Calculated properties

Crystal & Symmetry & Case & Functional & Remark & Result \\
\hline
Ba5Bi2P & P-1 & neutral Ba vacancy (13-fold site), 32-atom cell & DFT-PBEsol & - & DOS near EF (about ±0.4 eV) 0.447 states/eV per atom \\
Ga₂B₅N₆P & R3m, rhombohedral & C replacing N (site 1 of 6), 16.7% C & r2SCAN+SOC & - & DOS near EF (about ±0.4 eV) 0.112 states/eV per atom \\
La₈GeSe₇ & I4/mmm, tetragonal & neutral H interstitial, 32-atom cell & DFT-r2SCAN & - & DOS near EF (about ±0.4 eV) 0.505 states/eV per atom \\
tantalum niobium tungsten sulfide (TaNb₂WS₈) & Imm2, orthorhombic & neutral S vacancy (site 3 of 4), 24-atom cell & r2SCAN+D3(BJ)-ATM & - & DOS near EF (about ±0.4 eV) 0.391 states/eV per atom \\
tin titanium niobium sulfide (SnTiNb₂S₈) & Cm, monoclinic & - & r2SCAN+D3(BJ) & - & DOS near EF (about ±0.4 eV) 0.349 states/eV per atom \\
yttrium aluminum oxide (Y₃AlO) & Pm-3m, cubic & - & SCAN & - & DOS near EF (about ±0.4 eV) 0.579 states/eV per atom \\
Sc₂IrNi₃ intermetallic & R-3m, rhombohedral & La replacing Sc, 1 in 8 & HISS & - & DOS near EF (about ±0.4 eV) 0.527 states/eV per atom \\
Co₇Pd₂Ni₅ intermetallic & P3m1, trigonal & Au replacing Pd (next to 6 Ni and 6 Pd), 16.7% Au & r2SCAN+rVV10 & - & DOS near EF (about ±0.4 eV) 0.974 states/eV per atom; spin polarization near EF -69.83 %; net spin magnetic moment per cell 50.6 μ_B; highest spin magnetic moment among all atomic sites 1.997 μ_B \\
CaZn4Al2 & I4/mmm & neutral N interstitial, 28-atom cell & MS-PBEl & - & DOS near EF (about ±0.4 eV) 0.326 states/eV per atom \\
Sr₂Cu₃Al₆ intermetallic & P-62m, hexagonal & - & HSEsol+SOC & doubtful & DOS near EF (about ±0.4 eV) 0.323 states/eV per atom \\
ScRu2RhGa4 & R-3m & In substituting for Ga (next to 6 Ga, 1 Rh, 4 Ru and 3 Sc), 1 in 16 & r2SCAN+rVV10 & - & DOS near EF (about ±0.4 eV) 0.346 states/eV per atom \\
PtCu₃ intermetallic & Pm-3m, cubic & Zr replacing Pt, 1 in 8 & DFT-PBEsol & - & DOS near EF (about ±0.4 eV) 0.432 states/eV per atom \\
La₃Cu₈Zn intermetallic & P3m1, trigonal & neutral Zn antisite on the Cu site (next to 6 Cu, 5 La and 1 Zn), 36-atom cell & HSE12s & - & DOS near EF (about ±0.4 eV) 0.457 states/eV per atom \\
RbVOI₄ & C2/m, monoclinic & - & SCAN+rVV10 & - & DOS near EF (about ±0.4 eV) 0.349 states/eV per atom; spin polarization near EF -0.52 %; highest spin magnetic moment among all atomic sites 1.324 μ_B \\
InSnBi intermetallic & P3m1, trigonal & - & optB86b-vdW & - & DOS near EF (about ±0.4 eV) 0.542 states/eV per atom \\
BaZnAl₃ intermetallic & I4mm, tetragonal & neutral Al self-interstitial, 45-atom cell & r2SCAN+SOC & - & DOS near EF (about ±0.4 eV) 0.296 states/eV per atom \\
lithium strontium iron oxide (LiSr₄Fe₃O₁₂) & Im-3m, cubic & neutral O vacancy (next to 2 Fe), 40-atom cell & DFT (LDA) & - & DOS near EF (about ±0.4 eV) 0.301 states/eV per atom; spin polarization near EF 35.59 %; highest spin magnetic moment among all atomic sites 2.552 μ_B \\
La₆PSb₅ & C2/m, monoclinic & Ca replacing La (site 2 of 2), 1 in 18 & DFT-PBEsol & doubtful & DOS near EF (about ±0.4 eV) 0.350 states/eV per atom \\
orthorhombic Pt₃Si & - & Zn replacing Pt (site 2 of 2), 1 in 24 & HSE12s & - & DOS near EF (about ±0.4 eV) 0.242 states/eV per atom \\
nickel palladium carbide (Ni₅PdC₂) & C2, monoclinic & - & DFT-r2SCAN & - & DOS near EF (about ±0.4 eV) 0.550 states/eV per atom; alloy formation enthalpy from the R-3c parent compounds Ni₃C and Pd₃C 33.25 meV atom⁻¹ \\
vanadium tantalum niobium carbide (VTa₄NbC₆) & P3m1, trigonal & - & HSEsol & - & DOS near EF (about ±0.4 eV) 0.278 states/eV per atom \\
yttrium scandium indium nitride (YSc₂InN) & P4/mmm, tetragonal & neutral In vacancy, 30-atom cell & WC & - & DOS near EF (about ±0.4 eV) 0.679 states/eV per atom \\
Mn₂Fe₃Pd₃Ni₂ intermetallic & P4mm, tetragonal & Pt replacing Ni (next to 4 Fe, 4 Mn and 4 Ni), 25% Pt & DFT-r2SCAN & not the ground state & DOS near EF (about ±0.4 eV) 0.606 states/eV per atom; spin polarization near EF -57.59 %; net spin magnetic moment per cell 39 μ_B; highest spin magnetic moment among all atomic sites 3.985 μ_B \\
Sc4ZnC2Bi & P-6m2 & W substituting for Sc (site 2 of 2), 1 in 16 & DFT-r2SCAN & - & DOS near EF (about ±0.4 eV) 0.528 states/eV per atom \\
hafnium titanium nitride (Hf₆TiN₇) & R-3, rhombohedral & neutral N self-interstitial, 28-atom cell & DFT-HSE06 & - & DOS near EF (about ±0.4 eV) 0.227 states/eV per atom \\
Sc3CoIn3Ge2 & P31m & As substituting for Ge, 1 in 6 & DFT-HSE06 & - & DOS near EF (about ±0.4 eV) 0.349 states/eV per atom \\
lanthanum tin oxide (La₆Sn₃O₂) & I4/mmm, tetragonal & - & DFT-HSE06 & - & DOS near EF (about ±0.4 eV) 0.417 states/eV per atom \\
magnesium lanthanum niobium oxide (MgLa₂NbO₆) & R-3, rhombohedral & N replacing O, 1 in 18 & DFT-PBEsol & - & DOS near EF (about ±0.4 eV) 0.435 states/eV per atom \\
NiSnSb & R-3m & In substituting for Sn, 25% In & HISS & - & DOS near EF (about ±0.4 eV) 0.336 states/eV per atom \\
Ca4Ag3Bi & R-3m & - & SOGGA & - & DOS near EF (about ±0.4 eV) 0.527 states/eV per atom \\
calcium magnesium ruthenium oxide (Ca₂MgRuO₆) & C2/m, monoclinic & - & BEEF-vdW & - & DOS near EF (about ±0.4 eV) 0.336 states/eV per atom; spin polarization near EF 76.41 %; highest spin magnetic moment among all atomic sites 1.315 μ_B \\
Hf₉InGa₂₆ intermetallic & I-4m2, tetragonal & - & DFT (LDA) & - & DOS near EF (about ±0.4 eV) 0.276 states/eV per atom \\